Calculated properties

InGaO3 in R32, -0.75% biaxial strain in the (0001) plane
functional: HSE06@PBE
theoretical band gap: 2.96 eV
expt.: unstrained InGaO3 (β-Ga2O3 type, C2/m): band gap = 3.3 eV (approximate)